Formula; Symmetry; Case; Method; Result
C₃MoTi₃; Cmcm, no. 63; -; PBEsol; "density of electronic states g(E) within roughly 0.4 eV on either side of the Fermi level 0.390 states/eV per atom; isotropic shear modulus μ (Hill approximation) 151.4 GPa; Hill Young's modulus EH 377.6 GPa; Poisson's ratio (Hill) 0.247; polycrystalline P-wave velocity 8.711 km/s; aggregate shear-wave velocity VS 5.048 km/s"
Hf₂Se₃Te₃Ti; P3m1, no. 156; As replacing Te (As_Te) (site 3 of 3), 1 out of 12; r2SCAN; density of electronic states g(E) within roughly 0.4 eV on either side of the Fermi level 0.202 states/eV per atom
C₄Hf₄NZr; R3m, no. 160; -; r2SCAN+SOC; density of electronic states g(E) within roughly 0.4 eV on either side of the Fermi level 0.140 states/eV per atom
Al₃Sc₂Zn; Pmm2, no. 25; neutral Sc-site vacancy (V_Sc) (next to 10 Al, 2 Sc and 2 Zn), supercell of 36 atoms; r2SCAN; density of electronic states g(E) within roughly 0.4 eV on either side of the Fermi level 0.490 states/eV per atom
θ-Al2Cu; I4/mcm; Nb substituting for Cu, 12.5% Nb; vdW-DF2; density of electronic states g(E) within roughly 0.4 eV on either side of the Fermi level 0.388 states/eV per atom
Al₂Rh; P6̄2m, no. 189; Pd replacing Rh (Pd_Rh) (site 1 of 2), 16.7% Pd-doped; PBEsol; density of electronic states g(E) within roughly 0.4 eV on either side of the Fermi level 0.291 states/eV per atom
Fe3Ge; Fm-3m; Mo substituting for Fe (next to 4 Fe and 4 Ge), 1 in 24; PBEsol; "density of electronic states g(E) within roughly 0.4 eV on either side of the Fermi level 0.869 states/eV per atom; spin polarization ratio near the Fermi energy -4.56 %; net spin magnetic moment per cell 40.37 Bohr magnetons; highest spin magnetic moment among all atomic sites 2.572 Bohr magnetons"
Pd₃Se₂; R3, no. 146; Br replacing Se (Br_Se), 1 out of 14; HSE03; density of electronic states g(E) within roughly 0.4 eV on either side of the Fermi level 0.330 states/eV per atom
BiLaSbY; R3m, no. 160; -; LDA; density of electronic states g(E) within roughly 0.4 eV on either side of the Fermi level 0.193 states/eV per atom
CoSe; P3̄m1, no. 164; neutral interstitial Co (Coᵢ), supercell of 36 atoms; r2SCAN; density of electronic states g(E) within roughly 0.4 eV on either side of the Fermi level 0.908 states/eV per atom
Zr3Ir2Cu; Cmmm; -; SCAN+rVV10; density of electronic states g(E) within roughly 0.4 eV on either side of the Fermi level 0.616 states/eV per atom
Ag₅Al₇Cu₂; P6̄m2, no. 187; Si replacing Al (Si_Al) (site 1 of 4), 3.57% Si-doped; optPBE-vdW; density of electronic states g(E) within roughly 0.4 eV on either side of the Fermi level 0.283 states/eV per atom
ordered TaW₀.₅Mo₀.₅Se₄; P3m1, no. 156; Sb replacing Ta (Sb_Ta) (site 2 of 2), 1 out of 6; r2SCAN+D3(BJ); density of electronic states g(E) within roughly 0.4 eV on either side of the Fermi level 0.307 states/eV per atom
Al₃Ir₂RhZr₃; P31m, no. 157; neutral C interstitial defect (Cᵢ), supercell of 27 atoms; v2-sregTM; density of electronic states g(E) within roughly 0.4 eV on either side of the Fermi level 0.546 states/eV per atom
Ga₂LiSc₂; P4/mbm, no. 127; -; WC; density of electronic states g(E) within roughly 0.4 eV on either side of the Fermi level 0.752 states/eV per atom
Cu₃Pt₂Zn₃; Pmmm, no. 47; neutral Zn-site vacancy (V_Zn) (site 2 of 3), supercell of 32 atoms; HSE06; density of electronic states g(E) within roughly 0.4 eV on either side of the Fermi level 0.223 states/eV per atom
Zr4PtIn3; P4/mmm; -; PBEsol; density of electronic states g(E) within roughly 0.4 eV on either side of the Fermi level 0.736 states/eV per atom
Cu₄Ti₃; I4/mmm, no. 139; Sc replacing Ti (Sc_Ti) (10-fold site), 1 out of 15; PBEsol; "density of electronic states g(E) within roughly 0.4 eV on either side of the Fermi level 0.581 states/eV per atom; spin polarization ratio near the Fermi energy 1.88 %; net spin magnetic moment per cell 0.808 Bohr magnetons; highest spin magnetic moment among all atomic sites 0.158 Bohr magnetons"
HfNiSc; Pnma, no. 62; -; r2SCAN; density of electronic states g(E) within roughly 0.4 eV on either side of the Fermi level 0.662 states/eV per atom
AsTi; P2₁3, no. 198; (001) facet, 10.0 Å thick film; r2SCAN+SOC; density of electronic states g(E) within roughly 0.4 eV on either side of the Fermi level 0.589 states/eV per atom
RhCuAl2; Fm-3m; Si substituting for Al, 1 in 16; LDA; density of electronic states g(E) within roughly 0.4 eV on either side of the Fermi level 0.361 states/eV per atom
CO₅Sc₅; C2/m, no. 12; neutral interstitial Sc (Scᵢ), supercell of 33 atoms; PBEsol; density of electronic states g(E) within roughly 0.4 eV on either side of the Fermi level 0.234 states/eV per atom
Ag₃Al₂Sr; P6/mmm, no. 191; Mg replacing Ag (Mg_Ag), 1 out of 18; PBEsol; density of electronic states g(E) within roughly 0.4 eV on either side of the Fermi level 0.447 states/eV per atom
Au₃Pd₄Ti; I4/mmm, no. 139; neutral H interstitial defect (Hᵢ), supercell of 32 atoms; PBEsol; density of electronic states g(E) within roughly 0.4 eV on either side of the Fermi level 0.505 states/eV per atom